r2SCAN+SOC run on Ru2Al3 (I4/mmm), Pd substituting for Ru, 1 in 18 (remark: doubtful: it includes the strain energy of another functional's geometry) finished: substitution energy = -0.34 eV
MS-B86bl run on trigonal Nb3ZrCN3 (P3m1), P on the N site (P_N) (site 1 of 3), 1 out of 12 (remark: doubtful: it includes the strain energy of another functional's geometry) finished: substitution energy = 2.62 eV
SevenNet-0+D3(BJ) (machine-learned potential) run on monoclinic Mg2Si2P3As (C2), Sb on the P site (Sb_P) (site 2 of 2), 1 out of 12 finished: substitution energy = 0.98 eV
LAK run on orthorhombic GeSi7 (Pmn21), In on the Ge site (In_Ge), 1 out of 4 (remark: doubtful: it includes the strain energy of another functional's geometry) finished: substitution energy = 1.35 eV
r²SCAN run on monoclinic Hg2MgTe3 (Cm), I on the Te site (I_Te) (next to 2 Hg and 2 Mg), 1 out of 18 (remark: doubtful) finished: substitution energy = 0.22 eV
r²SCAN run on orthorhombic iron tetraboride (Pnnm), C on the B site (C_B) (6-fold site), 1 out of 32 finished: substitution energy = 1.71 eV
r2SCAN+D3(BJ) run on monoclinic Cu2MgSiS2Se2 (C2), P on the S site (P_S), 1 out of 8 finished: substitution energy = 1.76 eV
SevenNet-l3i5 (machine-learned potential) run on tetragonal Ce2MgSi2 (P4/mbm), Ca on the Mg site (Ca_Mg), 1 out of 6 finished: substitution energy = 0.41 eV